With HSE06, we obtain for RbPt2Se3 (R-3m) (same cell size and shape as CsPt2Se3) a theoretical E_g (direct) of 1.835 eV. With LDA, we obtain for VPtGa (F-43m) an isotropic Poisson ratio (VRH) of 0.353, a longitudinal sound speed in the polycrystalline material of 4.970 km s⁻¹, a transverse acoustic velocity v_T in polycrystalline form of 2.368 km s⁻¹ and a Θ_D (elastic) of 314.3 K. With PET-OMat-S (machine-learned potential), we obtain for Ti6IrPd (I4/mmm) an atomic volume of 16.1 Å³ per atom. Calculations on Cs3K2AgSb2 (R-3m) with PBEsol (remark: without LO-TO splitting) yield a top zone-centre optical mode of 183 1/cm. Calculations on ScSeO3Cl (P21/m) with r2SCAN yield an effective mass of electrons of 1.63 m_e. Calculations on Ga4In2N2SbAs3 (P1) with vdW-DF3-opt2 (remark: doubtful: it includes the strain energy of another functional's geometry) yield an excess enthalpy over a mechanical mixture of Imm2 Ga2InNSb2 and Imm2 Ga2InNAs2 of 12.31 meV atom⁻¹. With PBEsol, we obtain for A15 V3Ir (Pm-3n) (under uniaxial strain of -3% in the [001] direction) (remark: without LO-TO splitting) a top zone-centre optical mode of 355 1/cm. With PET-OMat-S (machine-learned potential), we obtain for Cs2KCu3As2 (R-3m) a ΔE_f of -0.25 eV per atom. Calculations on HfTiO (P3m1) with r2SCAN yield a lowest optical phonon frequency at Γ (imaginary shown as negative) of 137.4 1/cm. Calculations on NbRuNiAl (I-4m2) with MVS yield a mean density of states in a window of roughly ±0.2 eV centred on E_F of 0.674 states/eV per atom and a mean carrier speed at the Fermi energy of 2.385 10⁵ m/s. With PET-OMat-S+D3(BJ) (machine-learned potential), we obtain for VNO2F6 (Cmmm) a G_VRH of 10.91 GPa, a polycrystalline Young's modulus (Hill) of 27.47 GPa and an isotropic Poisson ratio (VRH) of 0.259. With vdW-DF-cx, we obtain for Zr3Ir6Fe2Co (C2/m) a mean density of states in a window of roughly ±0.4 eV centred on E_F of 0.990 states/eV per atom, a near-E_F spin polarization of -22.46 % and a maximum spin magnetic moment on a single atom of 1.952 μ_B. With DSH, we obtain for CsAcSeTe (R3m) (under uniaxial strain of -0.8% in the [0001] direction) a theoretical bandgap energy of 3.38 eV. Calculations on KGaO2 (P63/mmc) with PBEsol yield a ΔE_f of -1.80 eV per atom. Calculations on Fe5NiGa2 (I4/mmm) with r2SCAN yield a ΔE_f of -0.14 eV per atom. With PBEsol, we obtain for PtCuGa2 (I-4m2) a stiffness matrix element C13 of 114.0 GPa, a stiffness matrix element C33 of 238.6 GPa, a stiffness matrix element C44 of 39.96 GPa, an isotropic Poisson ratio (VRH) of 0.400, a longitudinal sound speed in the polycrystalline material of 4.124 km s⁻¹ and a transverse acoustic velocity v_T in polycrystalline form of 1.685 km s⁻¹. With HSE06, we obtain for Zr2AsPTeSe (Cm) a theoretical bandgap energy of 0.00 eV. Calculations on ordered AlAs0.5Sb0.5 (P3m1) (-1.2% biaxial strain parallel to (10-10)) with PBEsol (remark: doubtful) yield a c-axis lattice thermal conductivity at 300 K of 18.66 W/mK. Calculations on NiTaP2 (P6_3/mmc) with vdW-DF2 yield a mean density of states in a window of roughly ±0.2 eV centred on E_F of 0.503 states/eV per atom. With mBEEF, we obtain for NaScSeTe (R3m) a theoretical E_g (direct) of 1.787 eV. With r2SCAN, we obtain for Cs2H6GeO6 (R-3) a stiffness matrix element C33 of 16.06 GPa, a stiffness matrix element C44 of 5.83 GPa, an isotropic Poisson ratio (VRH) of 0.353, a longitudinal sound speed in the polycrystalline material of 2.652 km s⁻¹, a transverse acoustic velocity v_T in polycrystalline form of 1.263 km s⁻¹ and a Θ_D (elastic) of 181.3 K. With r2SCAN, we obtain for Na2TlAsSe4 (I-42m) an atomic volume of 29.2 Å³ per atom. Calculations on monoclinic GaTe (C2/m) (+1.5% uniaxial strain along [010]) with r2SCAN+D3(BJ) yield an elastic strain energy of 1.428 meV atom⁻¹ and a uniaxial stress (+ tensile, − compressive) of 0.991 GPa. Calculations on rock-salt MgSe (under uniaxial strain of +2.4% in the [001] direction) with PBEsol yield an elastic strain energy of 3.676 meV atom⁻¹ and a uniaxial stress (+ tensile, − compressive) of 2.376 GPa. Calculations on TiSe (P-6m2) with LDA yield a mean density of states in a window of roughly ±0.2 eV centred on E_F of 0.209 states/eV per atom and a mean carrier speed at the Fermi energy of 2.270 10⁵ m/s. With PBEsol+DMFT, we obtain for HfZrNbTe6 (P3m1) (-1.6% biaxial strain in the (0001) plane) a highest long-lived on-site d-electron moment in the paramagnetic (PM) phase of 0.285 μ_B, a largest instantaneous d-electron local moment of 1.795 μ_B and a quasi-particle mass in units of the bare band mass of 1.122. Calculations on NaAcPb2Se2S2 (Imm2) with PBEsol yield an orientationally averaged effective hole mass (harmonic average) of 0.133 m_e, an ω_max(Γ) of the simulation cell of 219.6 1/cm and an excess enthalpy over a mechanical mixture of I4/mmm NaAcPb2S4 and I4/mmm NaAcPb2Se4 of 7.219 meV atom⁻¹. With r2SCAN+rVV10, we obtain for Ni2AuGa (P4/mmm) a ΔE_f of -0.21 eV per atom. Calculations on Ca2HgF6 (Immm) (-2.4% biaxial strain parallel to (001)) with r2SCAN yield an ε(0) of 7.8. With PET-OMat-S (machine-learned potential), we obtain for Cu2Si (Fm-3m) a longitudinal sound speed in the polycrystalline material of 5.251 km s⁻¹, a transverse acoustic velocity v_T in polycrystalline form of 2.564 km s⁻¹ and a Θ_D (elastic) of 355.3 K. Calculations on HgCd2S2Se (Imm2) with PET-OMAD-S (machine-learned potential) yield a ΔE_f of -0.47 eV per atom. Calculations on ordered Sr0.5Ca0.5O (P4/mmm) (under 6 GPa pressure) with r2SCAN yield an a of 3.481 Å, a cell length c of 4.919 Å, a volumetric mass density of 4.448 g/cm³, a mean nearest-neighbour (NN) spacing of 2.460 Å, a shortest O nearest-neighbour distance of 2.460 Å and a maximum distance from O to its first-shell neighbors of 2.462 Å.